First-principles data

Task: estimate the vdW-DF-C09 result for a CrAuO<sub>2</sub>(11-20) slab [R-3m, #166] (9.1 Å film) (remark: doubtful: it includes the strain energy of another functional's geometry).
Answer: specific surface energy 1.73 J m-2

Q: What does DFT-PBE give for a NiSi<sub>2</sub>(111) slab [Fm-3m, #225] (15.6 Å film) (remark: doubtful: it includes the strain energy of another functional's geometry)?
A: The specific surface energy is 1.00 J m-2.

Q: What does PET-OMat-S (machine-learned potential) give for an Al<sub>3</sub>PAs<sub>2</sub>(11-20) slab [P3m1, #156] (7.9 Å film)?
A: The specific surface energy is 0.74 J m-2.

Task: estimate the DFT-r2SCAN result for a PbSbS<sub>2</sub>Br(100) slab [C2/m, #12] (6.8 Å film).
Answer: specific surface energy 0.27 J m-2

Task: estimate the PET-OMat-S (machine-learned potential) result for the (110) surface of L10 CoPt [P4/mmm] (7.5 Å film).
Answer: specific surface energy 2.18 J m-2

Q: What does DFT-r2SCAN give for an Al<sub>2</sub>GeSiO<sub>7</sub>(010) slab [Cm, #8] (11.8 Å film)?
A: The specific surface energy is 1.90 J m-2.

Q: What does DFT-PBE give for a Si<sub>4</sub>CGe<sub>3</sub>(010) slab [Cm, #8] (9.2 Å film) (remark: doubtful: it includes the strain energy of another functional's geometry)?
A: The specific surface energy is 0.79 J m-2.

Q: What does DFT (LDA) give for a WTa(010) slab [Cmme, #67] (6.9 Å film) (remark: doubtful: it includes the strain energy of another functional's geometry)?
A: The specific surface energy is 3.25 J m-2.

Task: estimate the DFT-PBE result for a Sn<sub>4</sub>CuAu<sub>3</sub>(100) slab [C2/m, #12] (11.0 Å film).
Answer: specific surface energy 0.77 J m-2

Task: estimate the SevenNet-l3i5 (machine-learned potential) result for the (010) surface of SrVN2 [P21/c] (7.3 Å film).
Answer: specific surface energy 0.90 J m-2

Task: estimate the DFT-PBE result for an AuNi<sub>2</sub>Ir(110) slab [Pmmm, #47] (4.3 Å film).
Answer: specific surface energy 1.55 J m-2

Task: estimate the PET-MAD-S 1.6 (machine-learned potential) result for a ZrHf<sub>5</sub>(11-20) slab [P-6m2, #187] (6.3 Å film).
Answer: specific surface energy 2.08 J m-2